Simulation summary

[MS1] Hf2VS2Se4 (P3m1), on the lattice of Hf2ZrS2Se4: magnetic moment = 0.11 μB/atom
[WC] Sn2CrMoS8 (P3m1) (remark: not the ground state): magnetic moment = 0.17 μB/atom
[r²SCAN+rVV10] MgFe2O3 (Immm): magnetic moment = 1.33 μB/atom
[LDA] cubic Ni7Ag (Fm-3m, no. 225): magnetic moment = 0.47 μB/atom